First-principles data

Compound	Method	Remark	Hopping diffusion barrier in the easiest direction [eV]
isolated Ir adatom on Cu(111) under 1.5% biaxial compressive strain	RPBE	not checked against measurements	0.089
isolated Cu adatom on Ru(0001) under 1.5% biaxial tensile strain	r2SCAN+rVV10	not checked against measurements	0.137